[DFT (r2SCAN)] ZrTaAg (space group P4/nmm): unit-cell parameter a = 3.421 Å, lattice parameter c = 9.841 Å, mass density = 10.96 g/cm³, average nearest-neighbor distance ⟨dNN⟩ = 2.877 Å, average bond length from Ag to its 14 closest atoms = 3.103 Å
[DFT (r2SCAN)] ordered Mg0.25Zn0.75Se0.5Te0.5 (space group No. 156), -1.2% (0001) biaxial strain: strain energy = 2.447 meV atom⁻¹, mean in-plane stress σ∥ (positive = tensile) = -1.246 GPa
[SG4] ordered In0.5Ga0.5P0.5Sb0.5 (space group No. 160): density of states N(E) averaged over approximately EF ± 0.2 eV = 0.081 states/eV per atom
[OFR2] F6 La1 W1 (space group No. 225): ΔEf = -2.8 eV per atom
[DFT (PBEsol)] Ga3 Rh1 Sr1 (space group No. 107): lowest ω_opt(Γ) (< 0 if imaginary) = 82.38 cm-1, phonon-limited in-plane resistivity ρab at 300 K = 22.98 micro-ohm cm, phonon-induced electrical resistivity in the c direction at 300 K = 37.28 micro-ohm cm, electron-phonon coupling constant λ = 0.669, mean free path of electrons at 300 K = 4.896 nm
[SG4] As2 Ga3 N1 (space group No. 156): lowest ω_opt(Γ) (< 0 if imaginary) = 40.92 cm-1
[DFT (PBEsol)] Mg2HfZr7Zn2 (space group I4mm): mass density = 6.570 g/cm³, average nearest-neighbor distance ⟨dNN⟩ = 2.987 Å, unit-cell parameter a = 4.453 Å, lattice parameter c = 25.39 Å, average bond length from Zr to its 12 closest atoms = 3.118 Å, average bond length from Hf to its 12 closest atoms = 3.033 Å
[DFT (PBEsol)] TaPtRhZn (space group I-4m2): stiffness matrix element C13 = 195.9 GPa, stiffness matrix element C33 = 389.7 GPa, stiffness matrix element C44 = 98.08 GPa, bare c-axis plasma frequency ωp,c = 3.877 eV, ρλ along the c-axis = 16.48 10⁻¹⁶ Ω m², polycrystalline Poisson's ratio ν (Hill average) = 0.345